MgTi(BO3)2 (R-3), (01-12) surface
functional: r2SCAN
surface energy per unit area: 0.81 J/m²

Tb3Au5Zn6 (Immm), (011) surface
functional: r2SCAN
surface energy per unit area: 1.13 J/m²

Be1 O4 Si1 Zn1 (#148), (10-11) surface
functional: r2SCAN
surface energy per unit area: 1.09 J/m²

Be1 Na1 P1 (#129), (001) surface
functional: r2SCAN
surface energy per unit area: 0.27 J/m²

F6 K5 Mn1 Nb1 O5 Zr1 (#75), (001) surface, different surface termination
functional: r²SCAN+U+rVV10
surface energy per unit area: 0.33 J/m²

Ir2 Pr1 Si2 (#62), (100) surface
functional: r2SCAN
surface energy per unit area: 1.51 J/m²

Br3 F13 Sr2 (#2), (10-1) surface
functional: r2SCAN
surface energy per unit area: 0.10 J/m²

KBaBiNbO6 (F-43m), (110) surface
functional: r2SCAN
surface energy per unit area: 0.57 J/m²

Pd2 Pt1 (#62), (203) surface
functional: r²SCAN+rVV10
surface energy per unit area: 1.98 J/m²

Ga1 In2 Mg5 (#140), (101) surface
functional: LDA
surface energy per unit area: 0.68 J/m²

Ga3 Mo2 Ta7 (#131), (113) surface
functional: r2SCAN
surface energy per unit area: 2.29 J/m²

Bi1 Pd6 Zn1 (#123), (001) surface
functional: r2SCAN
surface energy per unit area: 1.19 J/m²